Simulation summary

formula & theory & remark & Zr-C distance in the transition state (breaking bond) [Å] & magnitude of the transition state's imaginary frequency (rigid slab) [cm-1] & net Bader charge on the adsorbate in the transition state [e] & zero-point correction to the forward barrier [eV] \\
\hline
reaction Zr(CH3)2Cp2* → Zr(CH3)Cp2* + CH3* on Al-terminated D023-ZrAl3(110) & rev-vdW-DF2 & the barrier may be too low, as DFT didn't follow the whole path; the barrier may be far too high, as the path may not begin at the reactant's lowest pose & 3.63 & 90 & -0.80 & -0.06 \\